DFT results

amorphous InGaZnO4 generated with a cooling rate of 270 K/ps, Zn atom (neighbours O at 1.91, 1.99 and 2.03 Å; H at 1.69 Å; nearest metal In at 3.05 Å; 1.69 Å from the defect) at an O vacancy holding two H (charge +2; as one H on metal and a hydroxyl; the missing O was bonded to 1 In, 1 Ga and 2 Zn; nearest metals Ga at 1.8 Å, Zn at 2.1 Å, In at 2.3 Å, Zn at 2.5 Å and Zn at 3.3 Å); r2SCAN meta-GGA (remark: not checked against measurements; a learned potential made the glass; without the cell's charged background, about 0.2 eV higher per unit of positive charge; with the core hole its sign may differ); Zn 1s BE shift (initial state only) vs. mean Zn BE of the defect-free film: 0.66 eV; Zn 1s binding energy shift in the initial-state approximation, relative to the same atom without the defect: 0.33 eV